DFT results

compound & space group & functional & bulk elastic modulus [GPa] \\
\hline
BeAg2SnS4 & I-42m & PET-OMat-S (machine-learned potential) & 59 \\
tetragonal As2 Sc1 Si2 Zr1 & P4mm, No. 99 & PET-MAD-S 1.6 (machine-learned potential) & 97 \\
monoclinic Ba2 La3 N3 O3 Sr1 & Cm, No. 8 & MACE-MPA-0+D3(BJ) (machine-learned potential) & 94 \\
hexagonal Mo1 N2 Ti1 & P-6, No. 174 & PBEsol & 299 \\
monoclinic Cl4 K1 Rb2 Tl1 & P2/m, No. 10 & PBEsol & 19 \\
trigonal Hf1 Ta2 W3 & P-3m1, No. 164 & PBEsol & 235 \\
trigonal Al2 Ga1 N6 Sc3 & P3m1, No. 156 & PBEsol & 161 \\
tetragonal Ag2 Mg1 S4 Sn1 & I-4, No. 82 & PET-OMAD-S (machine-learned potential) & 57 \\
trigonal Si1 Te3 Tl1 & P-31m, No. 162 & rVV10 & 29 \\
trigonal Bi1 Sb1 Se6 Sn3 & P312, No. 149 & PET-OMAD-S (machine-learned potential) & 41 \\
monoclinic O3 Se1 Si2 & C2, No. 5 & PET-MAD-S 1.6 (machine-learned potential) & 31 \\
monoclinic Ag1 Al1 O8 Se2 & C2/m, No. 12 & PBEsol & 43 \\
orthorhombic Sr3 Zn4 & Immm, No. 71 & PBEsol & 30 \\
tetragonal Ag1 Cu1 Y1 & I4mm, No. 107 & PBEsol & 90 \\
tetragonal Ag1 Ca2 Y1 & P4mm, No. 99 & PET-OMAD-S (machine-learned potential) & 30 \\
KNaAsH & P3m1 & vdW-DF2 & 16 \\